Calculations on the product complex of the gas-phase ligand exchange Cu(P(CH3)3)(acac) + SiH2Cl2 → Cu(P(CH3)3)Cl + SiH2ClOC(CH3)(CHC(CH3)(O)) (singlet; acac: acetylacetonate) with ωB97X-D3(BJ) yield a Cu-O distance (bond that the reaction breaks) of 2.87 Å, a Cu-O Mayer bond order (bond that the reaction breaks) of 0.00, a Si-Cl distance (bond that the reaction breaks) of 4.38 Å, a Si-Cl Mayer bond order (bond that the reaction breaks) of 0.00, a Cu-Cl distance (bond that the reaction forms) of 2.13 Å and a Cu-Cl Mayer bond order (bond that the reaction forms) of 0.85.
Calculations on the gas-phase ligand exchange Cu(dmap)2 + SiH2I2 → Cu(dmap)I + SiH2IOCH(CH2N(CH3)2)(CH3) (dmap: 1-dimethylamino-2-propoxide) with ωB97X-D3(BJ) yield a Cu-O distance (reacting bond in the first reactant) of 1.88 Å, a Cu-O Mayer bond order (reacting bond in the first reactant) of 1.17, a Hirshfeld charge on the Cu in the first reactant of 0.57 e, a Si-I distance (reacting bond in the second reactant) of 2.41 Å, a Si-I Mayer bond order (reacting bond in the second reactant) of 1.18 and a Hirshfeld charge on the Si in the second reactant of 0.24 e.
With ωB97X-D3(BJ), we obtain for the gas-phase protolysis CuI + H2O2 → Cu(OOH) + HI a Cu-O distance (new bond in the first product) of 1.82 Å, a Cu-O Mayer bond order (new bond in the first product) of 0.86, a Hirshfeld charge on the Cu in the first product of 0.43 e, a H-I distance (new bond in the second product) of 1.61 Å and a H-I Mayer bond order (new bond in the second product) of 0.99.